Computed values

Nb2VCN2 [#38], in the TaNb2CN2 lattice
functional: DFT-PBEsol
electron-phonon coupling constant λ: 0.332
electrons' mean free path at 300 K: 4.422 nm

Ir2WNb [#47]
functional: hybrid DFT (HSE06)
computed band gap: 0.00 eV

rocksaline MoMgN2, +2.4% (11-20) biaxial strain
functional: DFT-PBEsol
lowest optical phonon at the zone centre (negative if imaginary): 108.0 cm⁻¹
mean lattice thermal conductivity at 300 K: 40.82 W/(m K)
lattice thermal conductivity across the c axis at 300 K: 50.95 W/(m K)
lattice thermal conductivity along the c axis at 300 K: 20.57 W/(m K)
mean lattice thermal conductivity at 300 K with a single isotope of each element: 47.28 W/(m K)

InCdSr [#12]
functional: PET-OMat-S (machine-learned potential)
bulk modulus: 33 GPa

MgCdS2 [I-42d]
functional: DFT (r2SCAN)
remark: without LO-TO splitting
highest zone-center phonon frequency: 350 cm⁻¹

ZnNbI4 [#12]
functional: rVV10
lowest optical phonon at the zone centre (negative if imaginary): 49.90 cm⁻¹

MgYAuGa [F-43m], -1% uniaxial strain along [110]
functional: DFT-PBEsol
remark: without LO-TO splitting
highest zone-center phonon frequency: 223 cm⁻¹

Nb4As3P [C2]
functional: DFT (r2SCAN)
volume: 17.2 Å³ per atom

Sb2O3 [#2]
functional: rVV10
density: 4.817 g/cm³
mean distance to the nearest neighbour: 2.006 Å
lattice constant a: 5.581 Å
lattice constant b: 7.751 Å
lattice constant c: 9.308 Å
mean distance from the O site to its 2 nearest neighbours: 2.025 Å
experimental value: Sb2O3 (orthorhombic, Pccn): density = 5.7 g/cm³ (approximate)

InScLuMg [#216]
functional: hybrid DFT (HSE06)
volume: 23.7 Å³ per atom

SnHf2SiO8 [C2/m]
functional: DFT-PBEsol
mean electron effective mass: 0.39 electron masses

In2CdSc3La3Mg3 [#44]
functional: MACE-MPA-0 (machine-learned potential)
transverse speed of sound in a polycrystal: 2.125 km/s
elastic Debye temperature: 236.5 K